DFT results

At the r²SCAN level, CsCl-type ruthenium aluminide (-1% biaxial strain in the (110) plane) shows an electron-phonon coupling constant λ of 0.376 and an electrons' mean free path at 300 K of 9.166 nm.
According to HSEsol, Y$_3$ScO [Pm$\bar{3}$m, no. 221] has a calculated band gap of 0.00 eV.